DFT results

## a free-standing (0001) film of 6 cation layers cut from wurtzite (P63mc) ZnO, 2×2 cell, with 1 × (Cl⁻ added on the positive face and H⁺ added on the negative face) per 36 Å² cell
r2SCAN+rVV10 results
remark: not checked against measurements
expansion (+) or contraction (−) of the 1–2 cation layer spacing relative to bulk (numbering starts at the face the polarization points toward): -3.7 %
expansion (+) or contraction (−) of the 2–3 cation layer spacing relative to bulk (numbering starts at the face the polarization points toward): -2.3 %
expansion (+) or contraction (−) of the 3–4 cation layer spacing relative to bulk (numbering starts at the face the polarization points toward): -2.2 %
expansion (+) or contraction (−) of the 4–5 cation layer spacing relative to bulk (numbering starts at the face the polarization points toward): -2.1 %
expansion (+) or contraction (−) of the 5–6 cation layer spacing relative to bulk (numbering starts at the face the polarization points toward): -1.9 %